Calculated properties

* orthorhombic OsRuP (Pnma, no. 62): r2SCAN meta-GGA shear modulus G 63 GPa, elastic modulus 174 GPa
* tetragonal PtCa (P4/mmm, no. 123): r2SCAN meta-GGA total magnetic moment per atom 0.00 μB per atom
* monoclinic Pd2CsAs2(001) slab (C2/m, no. 12): DFT (PBEsol) work function φ 1.04 eV
* Mg2FeRu(P2O7)2 (P-1): r2SCAN+D4 heat of formation -2.32 eV/atom
* K2PdP2 (Cmcm): the study of doping limits (r2SCAN+rVV10, against HSE06's band edges) p-type doping limit above the VBM -0.68 eV, CBM energy minus n-type Fermi-level pinning energy -0.31 eV
* monoclinic Sn3Sc2Cl12 (Pm, no. 6): r2SCAN+rVV10 heat of formation -1.77 eV/atom
* monoclinic Cu4Pd10Ta(001) slab (C2/m, no. 12), slab: large: r2SCAN meta-GGA E_ad of O using r²SCAN 1.51 eV, OH adsorption energy using the regularized-restored SCAN (r²SCAN) functional 0.64 eV, r²SCAN adsorption energy difference ΔE_O − ΔE_OH 0.86 eV
* ScZr6Sn2N6 (R-3m), (0001) surface: r2SCAN meta-GGA work function φ 5.08 eV